First-principles data

C7H8AgN3O4 (P-1) by r2SCAN+rVV10 → electron effective mass 4.80 m_e
lithium holmium zirconium sulfide LiHoZrS₄ (Imma) by r2SCAN → electron effective mass 0.56 m_e
C₁₃H₁₃BrF₃NO₅ (P1̄) by r2SCAN+rVV10 → electron effective mass 9.30 m_e
BrHoI₂ (C2/m) by r2SCAN+rVV10 → electron effective mass 1.10 m_e
triclinic FeVO4 (P-1) by r2SCAN+U → electron effective mass 23.00 m_e
magnesium manganese sulfide Mg₃MnS₄ (P2/c) by r2SCAN → electron effective mass 2.40 m_e
thallium(I) metaphosphate (P4̄2₁c) by r2SCAN → electron effective mass 0.69 m_e
C₄Cd₃MgO₁₂ (R3̄) by r2SCAN → electron effective mass 0.69 m_e
Cs₃GdO₆Sb₂ (P3̄m1) by r2SCAN → electron effective mass 1.70 m_e
rubidium chromium vanadium sulfide Rb₂CrVS₄ (C2/c) by r2SCAN+rVV10 → electron effective mass 11.00 m_e
calcium silver fluoride CaAg₂F₈ (C2/c) by r2SCAN → electron effective mass 7.80 m_e
nickel iron chloride NiFeCl₅ (C2/c) by r2SCAN+U+rVV10 → electron effective mass 3.80 m_e
sodium chromium hydride Na₂CrH₅ (Pnma) by r2SCAN → electron effective mass 2.60 m_e
Ba₃Ge₂P₄ (C2/c) by r2SCAN+rVV10 → electron effective mass 0.44 m_e
calcium metagermanate (C2/c) by r2SCAN → electron effective mass 0.45 m_e
Rb₄Se₄Si (P4₂/nmc) by r2SCAN+rVV10 → electron effective mass 0.35 m_e